the gas-phase protolysis Ir(acac)(CO)2 + CH3CH(CH3)OH → Ir(CH3CH(CH3)O)(CO)2 + Hacac, Hacac: acetylacetone (enol), acac: acetylacetonate | ωB97X-D3(BJ) | Ir–O bond distance (reacting bond, first reactant): 2.04 angstrom | Ir-O Mayer BO (reacting bond, reactant 1): 0.94 | first reactant's Hirshfeld charge on iridium: 0.09 e | H–O bond length (reacting bond, second reactant): 0.96 angstrom | MBO of the reacting H–O bond in reactant 2: 0.98
transition state of the gas-phase ligand exchange Ir(acac)(CO)2 + AlH(CH3)2 → IrH(CO)2 + Al(acac)(CH3)2, singlet path, step 1 of 2; acac: acetylacetonate | ωB97X-D3(BJ) | r(Ir–O) of the scissile bond: 2.15 angstrom | Mayer bond order of the reaction's scissile Ir–O bond: 0.59 | r(Al–H) of the scissile bond: 1.71 angstrom | Mayer bond order of the reaction's scissile Al–H bond: 0.72 | Ir–H separation for the bond created by the reaction: 1.89 angstrom | MBO(Ir–H) for the bond formed during the reaction: 0.20